Calculated properties

CaAuGe in Pnma | r2SCAN meta-GGA | degree of elongation of the equilibrium particle shape: 1.14 | flatness of the equilibrium crystal habit: 1.218 | Wulff area fraction of the main facet family: 37 % | surface energy weighted by Wulff facet area fractions: 0.88 J m⁻² | formation energy E_f of 5 nm NPs: -0.638 eV atom⁻¹ | equilibrium morphology sphericity: 0.93
Ca₇Ga₃N₂ (110) surface in Cmmm | r2SCAN+rVV10 | surface formation energy: 0.84 J m⁻²
MgCd5 in P-62m | r2SCAN meta-GGA | degree of elongation of the equilibrium particle shape: 1 | flatness of the equilibrium crystal habit: 1.66 | Wulff area fraction of the main facet family: 40 % | surface energy weighted by Wulff facet area fractions: 0.48 J m⁻² | formation energy E_f of 5 nm NPs: 0.058 eV atom⁻¹ | equilibrium morphology sphericity: 0.87
Zn₃Se₂S in Cc | G₀W₀@r2SCAN, before the exciton | computed G₀W₀ quasiparticle gap (excitonic effects neglected): 2.85 eV